Calculated properties

DFT (PBEsol) predicts that a neutral vacancy on the nitrogen sublattice (VN) (site 1 of 4) in SnGeSiN4 (space group #9) (28-atom cell) has an average displacement of first-nearest-neighbor atoms away from the defect site of -0.072 angstrom and a maximum displacement of a host atom from its unrelaxed position of 0.410 angstrom.
DFT (PBE) predicts that a neutral vacancy on the niobium sublattice (VNb) in NbScH2 (space group #47) (32-atom cell) has an average displacement of first-nearest-neighbor atoms away from the defect site of -0.125 angstrom and a maximum displacement of a host atom from its unrelaxed position of 0.205 angstrom.
revPBE gives the (010) surface of Ta2O5 (space group Cmmm) (19.7 Å film) an ionization potential of 5.21 eV.
DFT (PBE) predicts that a neutral Sn interstitial in SnGe3 (space group P63mc) (32-atom cell, Sn-rich) has a defect formation enthalpy ΔHf of 2.29 eV.
DFT (PBE) predicts that ordered Zn0.5Hg0.5Se0.5Te0.5 (space group #25) (under +0.5% of biaxial strain in the (100) plane ({100} on the underlying tetragonal axes)) has a length of lattice vector a of 4.336 angstrom, a b lattice parameter of 4.428 angstrom and a unit-cell edge length c of 6.278 angstrom.
PET-OMAD-S (machine-learned potential) predicts that the (010) surface of Pt2GeSi (space group P21/m) (5.5 Å film) has an E_surf of 1.48 J/m2.
PET-MAD-S 1.6 (machine-learned potential) gives neutral molybdenum on the tellurium site (MoTe) (next to 3 W) in ordered W0.5Mo0.5Te2 (space group #187) (24-atom cell, from the pure elements) (remark: doubtful: it includes the strain energy of another functional's geometry) a defect formation enthalpy ΔHf of 3.59 eV.
DFT (PBE) predicts that a tin substitutional on aluminum (SnAl) (site 1 of 2) in Hf3Al4C6 (space group #166) (6.25% Sn) has a length of lattice vector a of 3.329 angstrom, a unit-cell edge length c of 49.35 angstrom, an avg. dopant–NN distance (4 neighbors) of 2.185 angstrom and a relative change in volume per atom of 1.101 %.
revPBE gives ordered GaP0.5As0.5 (space group #8) (remark: doubtful: it includes the strain energy of another functional's geometry) a ΔHf of -0.34 eV per atom.
DFT (PBEsol) predicts that CaF2(010) surface (space group #62) (8.9 Å film) has an ionization potential of 7.71 eV. Measurements on CaF2 (Fm-3m) find an ionisation energy of 11.96 eV (printed as work function, Fermi energy plus half the gap).
r2SCAN+D4 predicts that Si substituting for Al (site 1 of 2) in In5Al2P7 (space group Cm) (1 in 6) has a computed HOMO-LUMO energy gap ΔEHL of 0.000 eV.
r2SCAN+D3(BJ) predicts that In2Mg(010) surface (space group #12) (8.7 Å film) has a D(E) averaged from about 0.2 eV below to about 0.2 eV above EF of 0.479 states/eV per atom.
HSE06 hybrid DFT predicts that ordered AlAs0.5Sb0.5(11-20) surface (space group #160) (6.3 Å film) has an ionization potential of 5.42 eV.
DFT (PBE) predicts that B2 FeCo (space group Pm-3m) (remark: doubtful) has a D(E) averaged from about 0.4 eV below to about 0.4 eV above EF of 0.686 states/eV per atom and a spin polarization P close to the Fermi level of -56.48 %.
DFT (PBE) predicts that a (101) slab of khatyrkite (CuAl2) (3.8 Å film) has an E_surf of 1.14 J/m2.
DFT-LDA predicts that FeMnB8(110) surface (space group #10) (10.0 Å film) (remark: doubtful) has an E_vac − EF of 5.21 eV.
DFT (PBEsol) gives NbZrHfN3(010) surface (space group #44) (6.8 Å film) a computed VBM–CBM gap of 0.00 eV.
DFT (PBE) gives Be3ZnSTeSe2 (space group Cm) a ΔHf of -0.66 eV per atom.
r2SCAN meta-GGA predicts that FeNi(11-20) surface (space group #187) (8.6 Å film) (remark: doubtful) has a D(E) averaged from about 0.2 eV below to about 0.2 eV above EF of 0.685 states/eV per atom and a spin polarization P close to the Fermi level of -50.66 %.
DFT (PBEsol) predicts that InI(001) surface (space group #63) (9.4 Å film) has an E_surf of 0.19 J/m2.
r2SCAN+D3(BJ)+SOC gives ScYLa2O6(010) surface (space group #8) (7.5 Å film) an electron affinity of 0.92 eV.
WC predicts that Ge substituting for In (site 2 of 2) in In2GaP3 (space group P3m1) (1 in 8) has a computed largest energy gap near the Fermi level of 0.439 eV and a computed HOMO-LUMO energy gap ΔEHL of 0.000 eV.
PW91 gives ordered Mg0.5Zn0.5S0.5Se0.5 (space group #156) a computed VBM–CBM gap of 1.62 eV.
rVV10 gives the (110) surface of Mo2Cr (space group I4/mmm) (4.3 Å film) (remark: doubtful) a D(E) averaged from about 0.2 eV below to about 0.2 eV above EF of 1.168 states/eV per atom.
r2SCAN meta-GGA predicts that the (110) surface of EuO (space group Fm-3m) (8.8 Å film) (remark: doubtful) has a D(E) averaged from about 0.2 eV below to about 0.2 eV above EF of 0.619 states/eV per atom and a spin polarization P close to the Fermi level of 99.19 %.
DFT (PBEsol) predicts that δ1-MoN(11-20) surface (7.1 Å film) has an E_vac − EF of 4.39 eV. When MoN (phase not stated) is measured, the work function is 5.33 eV (capacitor top electrode material).
DFT (PBE) predicts that TiZrN2O(010) surface (space group #9) (5.4 Å film) has an ionization potential of 5.70 eV.
r2SCAN meta-GGA predicts that GeHfO4 (space group #186) has a ΔHf of -2.66 eV per atom.
DFT (PBE) predicts that CrBO3 (space group R-3c) has a largest local spin magnetic moment μ_spin of 3.043 μB.
r2SCAN meta-GGA gives InRbTe2(101) surface (space group #140) (8.5 Å film) an ionization potential of 4.85 eV.
DFT (PBEsol) predicts that Co2Pd4Si3(010) surface (space group #38) (10.3 Å film) has an E_vac − EF of 4.88 eV.
WC gives ordered InP0.2As0.8(11-20) surface (space group #160) (8.6 Å film) an electron affinity of 3.93 eV.